formula  space group  system  theory  remark  result  experiment
Ga3AsSb2  P3m1  (11-20) slab, 4.3 Å thick  GGA-PBE  -  surface energy 0.4 J/m2  -
SrMg2FeH8  P-3m1  (10-10) slab, 3.9 Å thick  GGA-PBEsol  doubtful  ionization energy 3.6 eV  -
ScTaMnCo  P4mm  -  SevenNet-0 (machine-learned potential)  -  bulk modulus 182 GPa  -
SnCuO2  P4mm  sheet, 2 layers  GGA-PBEsol  doubtful  work function 5.1 eV  -
CuPt-ordered GaAlAs2  -  -  GGA-PBE  -  energy of formation -0.4 eV/atom  -
monoclinic HfO2  P21/c  (001) surface, 10.3 Å film  MS2  -  ionization energy 7.2 eV  -
Al2InGaO6  R3  -  rVV10  -  volume 10 Å³/atom  -
Sr2CaF6  P-3m1  (11-20) slab, 5.9 Å thick  LDA  -  mean distance to the nearest neighbour 2.322 Å; distance between the film's outermost nuclei 3.966 Å; shortest distance between two atoms 2.219 Å  -
D019 Ti3Ga  P63/mmc  neutral vacancy on the Ga sublattice, calculated in a cell of 24 atoms  LDA  doubtful  net spin moment of the cell 0.000 μB; largest spin moment on one atom 0.001 μB  -
MgSiO3  C2/m  (100) slab, 10.3 Å thick  LDA  -  electron affinity 3.7 eV  -
BaSrMgWO6  F-43m  -  GGA-PBE  -  lattice constant a 8.103 Å  -
cubic NbC  -  (001) slab, 11.2 Å thick  GGA-PBE  -  density of states within about 0.2 eV of the Fermi level 0.370 states/eV per atom  -
Ta8C5  R-3m  -  MACE-MPA-0 (machine-learned potential)  -  energy of formation -0.6 eV/atom  -
MgYAg  P31m  neutral Ag on the Y site, calculated in a cell of 27 atoms  GGA-PBEsol  -  density of states within about 0.4 eV of the Fermi level 0.788 states/eV per atom  -
Sc3In2N5  C2/m  (100) slab, 4.7 Å thick  GGA-PBEsol  -  mean distance to the nearest neighbour 2.053 Å; distance between the film's outermost nuclei 3.473 Å; shortest distance between two atoms 2.023 Å  -
GaAl3N4  Pmn21  neutral Al-on-Ga antisite, 32-atom cell  GGA-PBEsol  -  mean outward shift of the defect site's first shell of neighbours -0.043 Å; largest shift of a host atom 0.049 Å  -
Mo2SSe3  P3m1  I at the S position, substitution level 1/4  LDA  doubtful: it includes the strain energy of another functional's geometry  substitution energy 1.7 eV  -
alpha-SnO  P4/nmm  atomically thin sheet, 1 monolayer  LDA  doubtful: it includes the strain energy of another functional's geometry  energy of formation -1.4 eV/atom  -
Sr2LaRuO6  R-3  neutral vacancy on the O sublattice, 30-atom host supercell, chemical potentials taken from the elemental phases  GGA-PBEsol  not the ground state  defect formation energy 3.3 eV  -
MoB2  -  (11-20) thin film, around 11 angstroms thick, outermost molybdenum swapped out for chromium  rev-vdW-DF2  -  net moment 0.2 μB/atom  -
BaAu2  P6/mmm  (11-20) slab, 9.6 Å thick  GGA-PBE  doubtful  density of states within about 0.2 eV of the Fermi level 0.281 states/eV per atom  -
SnPb3Te2Se2  -  sheet  HSE06@PBE  doubtful  ionization energy 4.3 eV  -
rhombohedral Bi2Te3  R-3m  -  LDA  -  hole mass (harmonic mean over directions) 0.134 m_e  hole mass = 0.2 m_e (300 K)
KCuNb2O6  R32  -  SevenNet-0 (machine-learned potential)  -  energy of formation -2.1 eV/atom  -
In3Al2GaP3As3  P31m  -  PET-OMat-S (machine-learned potential)  -  energy of formation -0.3 eV/atom  -
Ti5Ge3  P63/mcm  V substituting for Ti (8-fold site), 5% V  GGA-PBEsol  -  density of states within about 0.4 eV of the Fermi level 0.725 states/eV per atom  -
AlNbO4  Cmmm  (010) surface, 9.9 Å film  optB86b-vdW  -  ionization energy 7.2 eV  -
GaAlNP  Pmm2  neutral N interstitial, 32-atom cell, from the pure elements  PET-OMat-S (machine-learned potential)  -  defect formation energy 0.8 eV  -
InAl5N6  P3m1  O at the N position (site 2 of 6), 16.7% O substitution  GGA-PBEsol  -  lattice constant a 3.193 Å; lattice constant c 15.90 Å; mean distance from the doped site to its 4 nearest neighbours 1.919 Å; change in volume per atom 4.098 %  -
TiSSe  P63mc  atomically thin sheet, 2-layer slab  LDA  -  work function 5.7 eV  -
MnP  -  (100) thin film, around 8 angstroms thick, outermost phosphorus swapped out for tellurium  LDA  -  density of states within about 0.2 eV of the Fermi level 0.785 states/eV per atom; spin polarisation near the Fermi level -36.68 %; largest spin moment on one atom 2.901 μB  -
BeGeAsP  Pm  neutral P vacancy (next to 3 Be and 1 Ge), 32-atom cell, from the pure elements  PET-OMat-S (machine-learned potential)  -  defect formation energy 1.6 eV  -